Relaxed structures from a DFT study of Zn on Al's site at the Al core of the 30° Shockley partial in AlP (F-43m)

They can include metastable forms and reference structures, such as a clean host or a free molecule. Learned potentials proposed many of the starting structures, and made any amorphous part.

The defect in the dipole's cell (Al287P288Zn, charge +1), relaxed in r2SCAN:
576
Lattice="20.7067 -18.9869 0.9243 19.6401 18.9869 -0.847 0 0 15.4947" pbc="T T T"
P 12.066 9.081 -0.364
Al 14.319 9.867 -0.251
Al 27.742 9.869 -0.307
P 16.601 5.921 -0.198
P 23.321 5.913 -0.163
Al 18.841 6.704 -0.164
Al 25.544 6.708 -0.211
P 18.815 9.073 -0.184
P 25.519 9.073 -0.225
Al 21.051 9.859 -0.177
P 14.344 12.24 -0.237
Al 16.591 13.028 -0.16
Al 23.284 13.017 -0.176
P 21.159 2.751 -0.08
Al 23.382 3.545 -0.096
Al 16.668 3.555 -0.129
P 21.055 12.23 -0.149
P 16.664 15.403 -0.08
P 23.308 15.388 -0.107
Al 18.909 16.203 -0.055
Al 14.696 0.403 0.041
Al 21.285 0.384 0.04
P 12.534 -0.445 0.128
Al 25.935 -2.777 0.237
Al 12.557 -2.819 0.272
P 28.294 -6.712 0.374
Al 10.36 -6.078 0.446
P 30.563 -3.487 0.376
Al 30.544 -5.885 0.457
P 10.397 -3.753 0.451
P 8.103 -6.764 0.567
Al 5.882 -2.796 0.678
Al 32.851 -2.744 0.756
P 5.93 -0.413 0.81
Al 3.772 0.426 0.911
P 39.788 -0.405 1.004
P 32.982 -0.361 1.114
Al 37.564 0.394 1.05
P 4.088 2.781 1.153
Al 6.364 3.551 1.221
P 6.42 5.922 1.323
Al 33.315 3.629 1.408
P 33.352 5.986 1.451
Al 8.682 6.684 1.499
P 9.253 -0.593 1.611
P 11.03 2.713 1.607
P 31.086 2.924 1.579
P 13.215 5.916 1.648
Al 28.876 6.774 1.614
P 28.869 9.127 1.619
Al 10.944 9.894 1.552
Al 13.27 3.546 1.723
P 26.671 5.931 1.719
Al 15.464 6.704 1.726
P 15.45 9.074 1.697
Al 24.401 9.858 1.72
P 24.397 12.226 1.745
P 17.799 2.758 1.831
P 24.508 2.755 1.847
Al 20.033 3.545 1.847
Al 26.72 3.561 1.792
P 19.967 5.913 1.781
Al 22.199 6.702 1.774
P 22.171 9.07 1.757
Al 17.693 9.863 1.75
P 17.71 12.235 1.777
Al 19.949 13.026 1.797
P 29.003 -0.426 1.904
P 20.005 15.4 1.874
Al 22.24 16.203 1.856
P 15.726 -0.399 2.032
P 22.419 -0.411 1.988
Al 11.359 0.385 1.982
Al 17.949 0.394 1.989
Al 24.635 0.387 1.976
P 18.088 -16.218 2.11
Al 20.325 -15.418 2.077
P 20.325 -3.562 2.109
Al 15.853 -2.767 2.135
Al 22.558 -2.779 2.118
P 20.391 -13.046 2.159
Al 22.633 -12.257 2.17
Al 15.943 -12.23 2.218
P 15.943 -9.865 2.246
P 22.655 -9.884 2.2
Al 18.176 -9.083 2.202
Al 24.901 -9.101 2.244
P 18.151 -6.715 2.188
P 24.891 -6.727 2.219
Al 20.386 -5.931 2.173
P 13.636 -3.569 2.231
P 27.092 -3.566 2.203
Al 29.335 -2.755 2.239
Al 31.064 0.642 2.162
Al 13.677 -5.94 2.268
Al 27.137 -5.939 2.287
Al 9.225 -2.898 2.302
P 29.41 -9.913 2.382
Al 11.469 -9.101 2.377
P 11.456 -6.742 2.408
P 31.67 -6.701 2.427
Al 6.982 -5.981 2.516
Al 33.932 -5.94 2.613
P 6.999 -3.616 2.565
Al 7.24 0.395 2.621
P 33.983 -3.562 2.695
Al 36.254 -2.789 2.784
P 2.744 -0.407 2.857
Al 0.532 0.402 2.901
P 36.457 -0.415 2.973
Al 34.243 0.371 3.044
P 7.543 2.715 3.142
P 34.393 2.76 3.299
Al 32.241 6.757 3.408
Al 9.825 3.46 3.48
P 9.819 5.854 3.464
P 29.996 6.032 3.536
P 12.067 9.076 3.512
Al 30.03 3.686 3.556
Al 12.064 6.69 3.564
P 25.526 9.083 3.648
Al 14.319 9.863 3.622
Al 27.749 9.888 3.57
P 14.341 12.24 3.636
P 14.407 2.753 3.699
P 27.858 2.76 3.712
Al 16.656 3.542 3.749
P 16.595 5.911 3.677
P 23.326 5.917 3.711
Al 18.837 6.701 3.71
Al 25.55 6.716 3.659
P 18.817 9.072 3.69
Al 21.054 9.863 3.697
P 21.067 12.237 3.724
Al 16.59 13.023 3.715
Al 23.3 13.03 3.697
P 21.166 2.755 3.794
Al 23.388 3.549 3.776
P 16.649 15.398 3.797
P 23.359 15.407 3.766
Al 18.896 16.199 3.821
P 19.092 -0.404 3.923
P 25.752 -0.411 3.935
Al 14.541 0.394 3.935
Al 21.308 0.388 3.916
Al 27.97 0.375 3.876
P 21.432 -16.212 4.007
Al 23.681 -15.415 4.021
Al 19.204 -2.772 4.038
P 12.28 -0.408 4.048
Al 16.979 -15.419 4.06
P 17.042 -13.043 4.138
P 23.752 -13.044 4.11
Al 19.277 -12.251 4.103
P 19.291 -9.878 4.135
Al 21.53 -9.092 4.134
P 21.513 -6.72 4.117
Al 17.035 -5.93 4.127
Al 23.755 -5.939 4.143
P 16.98 -3.563 4.067
P 23.7 -3.568 4.073
Al 25.939 -2.776 4.11
Al 26.003 -12.259 4.175
P 26.035 -9.881 4.193
Al 14.83 -9.086 4.194
P 14.808 -6.722 4.188
P 28.3 -6.704 4.246
P 30.573 -3.465 4.237
Al 12.493 -2.773 4.151
P 12.603 -9.878 4.281
Al 28.288 -9.094 4.296
Al 10.306 -5.914 4.328
Al 30.547 -5.873 4.332
P 10.258 -3.509 4.34
P 8.095 -6.735 4.444
Al 5.958 -2.793 4.547
Al 32.871 -2.766 4.63
P 6.221 -0.416 4.638
Al 3.953 0.394 4.76
Al 31.135 0.646 4.775
P 39.755 -0.411 4.89
Al 37.548 0.397 4.939
P 33.201 -0.43 5.02
P 4.118 2.763 5.018
Al 6.382 3.539 5.078
P 6.428 5.915 5.185
Al 33.349 3.634 5.26
P 33.365 5.99 5.323
Al 8.685 6.684 5.366
Al 10.943 9.895 5.425
P 10.984 2.683 5.507
P 31.142 2.904 5.467
P 13.203 5.897 5.526
Al 28.878 6.771 5.484
P 28.87 9.124 5.494
Al 13.245 3.521 5.607
Al 26.725 3.559 5.631
P 26.672 5.929 5.589
Al 15.455 6.694 5.599
Al 22.199 6.702 5.645
P 15.446 9.067 5.568
P 22.169 9.07 5.631
Al 17.69 9.859 5.623
Al 24.399 9.855 5.593
P 17.71 12.232 5.65
P 24.392 12.221 5.624
P 17.802 2.759 5.701
P 24.512 2.755 5.718
Al 20.035 3.547 5.717
P 19.967 5.914 5.654
Al 19.949 13.026 5.667
P 20.009 15.4 5.74
Al 22.243 16.208 5.716
P 15.742 -0.405 5.843
P 29.21 -0.354 5.821
Al 17.958 0.394 5.833
P 22.423 -0.409 5.874
Al 24.64 0.387 5.854
P 18.083 -16.215 5.981
Al 20.321 -15.414 5.951
P 20.39 -13.042 6.033
Al 22.631 -12.248 6.044
Al 20.388 -5.93 6.049
P 20.327 -3.56 5.988
Al 15.853 -2.772 5.991
Al 22.56 -2.778 5.992
Al 15.953 -12.226 6.089
P 15.947 -9.861 6.124
P 22.658 -9.875 6.073
Al 18.18 -9.08 6.078
Al 24.905 -9.092 6.12
P 18.153 -6.712 6.067
P 24.902 -6.715 6.092
Al 13.681 -5.946 6.124
P 13.637 -3.578 6.062
P 27.124 -3.542 6.07
Al 29.372 -2.716 6.115
Al 11.236 0.375 6.066
Al 11.469 -9.106 6.215
P 11.457 -6.748 6.212
Al 27.15 -5.923 6.16
P 29.41 -9.914 6.253
P 31.668 -6.7 6.299
Al 6.977 -5.99 6.404
Al 9.196 -2.892 6.404
Al 33.933 -5.954 6.497
P 6.976 -3.63 6.481
P 33.983 -3.578 6.57
Al 36.252 -2.793 6.671
P 2.766 -0.399 6.666
Al 0.546 0.402 6.743
Al 7.116 0.417 6.71
P 36.468 -0.418 6.883
Al 34.281 0.422 6.937
P 7.503 2.751 7.038
P 9.205 -0.583 7.082
P 34.417 2.788 7.173
P 9.811 5.867 7.339
Al 32.242 6.773 7.27
Al 9.801 3.48 7.368
Al 30.009 3.656 7.386
P 30.008 6.006 7.404
Al 12.06 6.694 7.438
P 12.066 9.079 7.384
Al 27.741 9.869 7.445
Al 25.545 6.707 7.528
P 25.519 9.072 7.522
Al 14.32 9.86 7.496
P 14.346 12.231 7.513
P 14.43 2.757 7.569
P 27.839 2.784 7.582
Al 23.383 3.546 7.643
Al 16.666 3.556 7.619
P 16.599 5.922 7.551
P 23.321 5.914 7.585
Al 18.839 6.705 7.583
P 18.814 9.074 7.565
Al 21.05 9.86 7.57
P 21.054 12.23 7.6
Al 16.592 13.025 7.589
Al 23.283 13.018 7.571
P 23.308 15.389 7.643
Al 28.007 0.424 7.705
P 21.16 2.752 7.667
P 16.664 15.4 7.673
Al 18.91 16.2 7.695
P 19.061 -0.401 7.801
P 25.801 -0.405 7.797
Al 14.694 0.403 7.789
Al 21.288 0.385 7.791
P 21.437 -16.213 7.874
Al 17.006 -15.409 7.94
Al 23.688 -15.417 7.883
P 16.964 -3.555 7.942
P 23.709 -3.561 7.942
Al 19.193 -2.768 7.912
P 12.532 -0.445 7.875
P 17.05 -13.037 8.013
P 23.754 -13.045 7.975
Al 26.008 -12.269 8.043
Al 19.284 -12.246 7.979
P 19.296 -9.875 8.01
Al 21.535 -9.089 8.009
P 21.52 -6.717 7.991
Al 17.025 -5.925 8.001
Al 23.761 -5.934 8.015
Al 12.556 -2.818 8.02
Al 25.951 -2.777 7.973
P 26.036 -9.888 8.065
Al 14.822 -9.078 8.067
P 14.793 -6.711 8.064
P 28.296 -6.708 8.12
P 30.561 -3.48 8.116
P 12.585 -9.852 8.153
Al 28.287 -9.099 8.17
Al 10.359 -6.077 8.194
Al 30.545 -5.885 8.213
P 10.397 -3.753 8.199
P 8.102 -6.763 8.318
Al 5.882 -2.795 8.427
Al 32.857 -2.813 8.516
P 5.93 -0.412 8.559
Al 3.772 0.426 8.663
P 33.103 -0.419 8.829
P 39.798 -0.408 8.767
Al 37.58 0.394 8.83
P 4.086 2.781 8.902
Al 6.363 3.55 8.969
Al 33.372 3.644 9.128
P 6.419 5.922 9.071
Al 31.112 0.628 9.219
P 33.358 5.993 9.188
Al 8.681 6.684 9.247
P 31.129 2.921 9.334
Al 10.942 9.898 9.301
P 9.252 -0.593 9.358
P 11.029 2.714 9.355
P 13.214 5.917 9.397
Al 28.882 6.76 9.353
P 15.446 9.078 9.449
P 28.873 9.116 9.368
Al 13.269 3.547 9.471
Al 26.709 3.571 9.511
P 19.964 5.915 9.528
P 26.671 5.935 9.462
Al 15.462 6.707 9.475
Al 22.196 6.703 9.519
P 22.169 9.072 9.504
Al 17.69 9.864 9.499
Al 24.399 9.859 9.466
P 17.706 12.236 9.529
P 24.396 12.226 9.492
Al 19.945 13.026 9.546
P 17.797 2.759 9.577
P 24.506 2.754 9.587
Al 20.03 3.547 9.591
P 20.002 15.399 9.626
Al 22.237 16.202 9.606
P 22.438 -0.408 9.733
P 29.12 -0.403 9.722
Al 11.358 0.385 9.729
Al 17.945 0.395 9.735
Al 24.658 0.388 9.714
Al 20.332 -15.417 9.828
P 15.723 -0.399 9.779
P 18.095 -16.216 9.862
P 20.394 -13.044 9.908
Al 22.636 -12.255 9.918
P 22.657 -9.881 9.948
Al 18.18 -9.081 9.948
P 18.154 -6.712 9.934
Al 20.39 -5.929 9.919
P 20.331 -3.559 9.855
P 27.103 -3.551 9.942
Al 15.853 -2.767 9.882
Al 22.566 -2.777 9.862
Al 15.954 -12.226 9.961
P 15.945 -9.862 9.991
Al 24.903 -9.097 9.992
P 24.896 -6.72 9.966
Al 13.677 -5.941 10.014
Al 27.144 -5.933 10.037
P 13.635 -3.571 9.978
Al 9.225 -2.897 10.049
Al 29.365 -2.794 10.024
P 29.409 -9.915 10.13
Al 11.47 -9.104 10.121
P 11.456 -6.745 10.155
P 31.669 -6.701 10.177
Al 6.981 -5.979 10.264
P 6.999 -3.615 10.314
Al 33.932 -5.924 10.361
P 33.973 -3.571 10.441
Al 7.241 0.396 10.369
Al 36.217 -2.806 10.53
P 2.745 -0.408 10.61
P 36.412 -0.416 10.732
Al 0.533 0.4 10.662
Al 34.222 0.438 10.826
P 7.543 2.716 10.89
P 34.405 2.803 11.05
Al 9.825 3.461 11.228
P 9.819 5.855 11.211
Al 32.249 6.752 11.152
Al 29.98 3.66 11.293
P 30.007 6.002 11.277
Al 12.064 6.693 11.312
P 12.066 9.079 11.259
Al 27.748 9.888 11.313
P 14.406 2.753 11.446
P 16.594 5.913 11.425
Al 25.545 6.719 11.402
P 18.816 9.073 11.438
P 25.524 9.085 11.393
Al 14.314 9.877 11.373
Al 21.052 9.863 11.444
P 14.331 12.253 11.392
Al 23.299 13.029 11.444
P 21.161 2.754 11.537
P 27.817 2.785 11.458
Al 16.655 3.544 11.496
Al 23.38 3.551 11.515
P 23.323 5.919 11.455
Al 18.836 6.702 11.458
P 21.066 12.236 11.472
Al 16.579 13.032 11.464
P 16.634 15.405 11.546
P 23.358 15.406 11.514
Al 27.97 0.432 11.636
Al 18.881 16.197 11.569
P 19.089 -0.405 11.665
P 25.778 -0.412 11.677
Al 14.539 0.394 11.682
Al 21.304 0.388 11.652
P 21.432 -16.213 11.759
Al 17.002 -15.404 11.813
Al 23.68 -15.417 11.771
P 16.981 -3.564 11.813
P 23.704 -3.564 11.819
Al 19.205 -2.773 11.783
P 12.279 -0.409 11.795
P 17.045 -13.032 11.888
P 23.75 -13.045 11.858
Al 26 -12.262 11.923
Al 19.282 -12.245 11.852
P 19.292 -9.873 11.883
P 26.03 -9.886 11.941
Al 14.83 -9.088 11.941
Al 21.532 -9.089 11.881
P 14.807 -6.724 11.934
P 21.515 -6.717 11.864
Al 17.035 -5.932 11.874
Al 23.758 -5.938 11.89
Al 12.493 -2.774 11.898
Al 25.948 -2.785 11.858
P 12.602 -9.884 12.026
Al 28.281 -9.1 12.044
P 28.29 -6.716 11.994
P 30.549 -3.491 11.986
Al 10.306 -5.916 12.075
Al 30.532 -5.867 12.079
P 10.258 -3.51 12.087
P 8.095 -6.736 12.189
Al 5.957 -2.792 12.295
Zn 32.833 -2.804 12.379
P 6.224 -0.416 12.386
Al 3.958 0.393 12.509
P 39.731 -0.41 12.639
P 33.072 -0.405 12.715
Al 37.516 0.394 12.697
P 4.119 2.762 12.767
Al 6.383 3.54 12.826
P 6.429 5.915 12.933
Al 33.361 3.642 13.026
P 33.356 5.994 13.078
Al 8.686 6.685 13.114
Al 31.125 0.648 13.227
P 31.111 2.944 13.226
Al 28.876 6.767 13.227
P 28.87 9.12 13.232
Al 10.944 9.904 13.172
P 10.985 2.684 13.255
P 13.203 5.899 13.274
P 26.665 5.939 13.334
Al 15.455 6.698 13.347
P 15.444 9.071 13.316
Al 24.399 9.854 13.341
P 17.803 2.758 13.448
Al 13.246 3.523 13.354
Al 26.695 3.576 13.398
P 19.967 5.913 13.401
Al 22.198 6.701 13.393
P 22.169 9.069 13.378
Al 17.688 9.862 13.37
P 17.707 12.235 13.395
P 24.392 12.22 13.371
Al 19.946 13.026 13.414
P 24.494 2.755 13.459
Al 20.035 3.546 13.464
P 20.004 15.401 13.485
Al 22.24 16.207 13.462
P 15.741 -0.406 13.589
P 22.41 -0.413 13.607
P 29.11 -0.398 13.6
Al 17.957 0.393 13.577
Al 24.621 0.388 13.588
P 18.077 -16.218 13.737
Al 20.317 -15.416 13.703
P 20.325 -3.562 13.734
Al 15.853 -2.773 13.738
Al 22.559 -2.78 13.739
P 20.387 -13.043 13.782
Al 15.951 -12.226 13.842
Al 22.629 -12.25 13.793
P 22.654 -9.878 13.822
Al 18.178 -9.082 13.826
P 18.151 -6.713 13.814
P 24.895 -6.72 13.842
Al 20.386 -5.932 13.797
P 13.637 -3.579 13.809
P 27.103 -3.55 13.831
Al 11.237 0.375 13.814
P 15.943 -9.862 13.873
Al 24.901 -9.096 13.868
Al 13.681 -5.947 13.871
Al 27.143 -5.932 13.908
Al 29.368 -2.786 13.863
P 29.411 -9.914 14
Al 11.469 -9.109 13.962
P 11.457 -6.751 13.958
P 31.669 -6.695 14.043
Al 6.977 -5.99 14.15
Al 33.925 -5.902 14.249
P 6.977 -3.63 14.227
Al 9.197 -2.892 14.151
P 33.97 -3.544 14.335
Al 36.214 -2.798 14.423
P 2.764 -0.4 14.41
Al 0.543 0.4 14.483
Al 7.118 0.417 14.457
P 36.387 -0.41 14.619
Al 34.178 0.432 14.703
P 9.207 -0.584 14.83
P 7.505 2.752 14.786
P 34.393 2.796 14.942
Al 32.235 6.773 15.035
Al 9.802 3.48 15.115
P 9.812 5.868 15.087
Al 29.971 3.678 15.188
P 29.994 6.023 15.151
Al 12.061 6.696 15.185
P 14.431 2.756 15.316
P 27.808 2.785 15.326
P 19.058 -0.402 15.546
P 25.735 -0.41 15.533
Al 27.925 0.423 15.488
P 21.437 -16.214 15.622
Al 23.687 -15.418 15.63
Al 16.987 -15.41 15.692
P 23.753 -13.046 15.722
Al 19.278 -12.248 15.728
P 21.514 -6.721 15.739
Al 17.024 -5.926 15.749
P 16.962 -3.556 15.689
P 23.697 -3.567 15.694
Al 19.192 -2.77 15.658
P 17.043 -13.038 15.764
Al 26.007 -12.27 15.79
P 19.292 -9.877 15.757
P 26.035 -9.891 15.812
Al 14.819 -9.079 15.818
Al 21.531 -9.092 15.757
P 14.792 -6.712 15.812
Al 23.755 -5.939 15.764
P 12.583 -9.852 15.903
Al 28.286 -9.1 15.915
